Simulation summary

When a monoclinic Sc5GeTe5(1 0 0) slab (C2/m) (12.1 Å film) is calculated with DFT-LDA (remark: doubtful: it includes the strain energy of another functional's geometry), the surface energy γ is 1.12 J m-2.
When an orthorhombic titanium silicide TiSi(0 1 0) slab (Cmcm) (14.0 Å film) is calculated with vdW-DF2, the surface energy γ is 1.55 J m-2.
When a tetragonal calcium iron carbide CaFeC(1 0 0) slab (P4/nmm) (12.0 Å film) is calculated with HSE12s (remark: doubtful: it includes the strain energy of another functional's geometry), the surface energy γ is 1.37 J m-2.
We ran PET-OMat-S (machine-learned potential) on a tetragonal Sn2Pb2S3Se(1 1 0) slab (P4mm) (11.7 Å film) and found that its surface energy γ is 0.07 J m-2.
We ran rev-vdW-DF2 on a cubic titanium manganese cobalt germanide TiMnCoGe(1 1 0) slab (F-43m) (4.1 Å film) (remark: doubtful: it includes the strain energy of another functional's geometry) and found that its surface energy γ is 2.20 J m-2.
When a tetragonal Co-In-Al compound Co5InAl4(1 1 0) slab (P4/mmm) (8.0 Å film) is calculated with SevenNet-0 (machine-learned potential), the surface energy γ is 1.84 J m-2.
When the (110) surface of Mg2PtSn (P4/mmm) (4.4 Å film) is calculated with r²SCAN, the surface energy γ is 0.86 J m-2.
We ran GGA-PBEsol on a tetragonal Ti-Ta-W-Ru compound TiTaWRu(1 1 0) slab (P4mm) (8.9 Å film) and found that its surface energy γ is 3.00 J m-2.
When the (11-20) surface of Sc4Pt3Ga (R-3m) (4.6 Å film) is calculated with r²SCAN, the surface energy γ is 1.24 J m-2.
We ran HSE12 on an orthorhombic mercury zinc telluride Hg3Zn2Te5(1 0 0) slab (Imm2) (4.5 Å film) (remark: doubtful: it includes the strain energy of another functional's geometry) and found that its surface energy γ is 0.14 J m-2.
We ran MS0 on the (100) surface of LaPd4Sn2 (P42/mnm) (4.0 Å film) (remark: doubtful: it includes the strain energy of another functional's geometry) and found that its surface energy γ is 1.42 J m-2.
We ran r²SCAN on the (101) surface of Ta5Rh4Pd (P4/mmm) (11.2 Å film) and found that its surface energy γ is 2.73 J m-2.
When a hexagonal titanium silicide Ti2Si(11-20) slab (P63/mmc) (8.8 Å film) is calculated with PET-OMAD-S+D3(BJ) (machine-learned potential), the surface energy γ is 2.90 J m-2.
When an orthorhombic Ru-Ni-Al compound Ru3NiAl6(0 1 0) slab (Amm2) (4.3 Å film) is calculated with GGA-PBEsol, the surface energy γ is 2.05 J m-2.
When a tetragonal Ta-Ru compound Ta5Ru(1 1 0) slab (P4/mmm) (6.8 Å film) is calculated with r²SCAN, the surface energy γ is 2.82 J m-2.
When a tetragonal Si4C(1 1 0) slab (I41/amd) (9.9 Å film) is calculated with DFT-LDA, the surface energy γ is 1.31 J m-2.